Computed values

RPBE predicts that substitutional Co on the Ni site of the Σ9(221)[1-10] symmetric tilt grain boundary in CsCl-type NiAl (solute coverage 1.35 atoms/nm²) (remark: not checked against measurements; a lower structure may exist; the solute's site lies off the boundary plane) has a lowest segregation energy relative to the same kind of site in bulk NiAl (negative if bound) of 0.06 eV.